Mn2Pd6Cu (P42/mnm), (001) surface / the study of adsorption in BEEF-vdW (on RPBE's structures) / spread of the adsorption energy of OH over BEEF-vdW's ensemble 0.22 eV / spread of the adsorption energy of OOH over BEEF-vdW's ensemble 0.41 eV / spread of the adsorption energy of OH less that of OOH over BEEF-vdW's ensemble 0.21 eV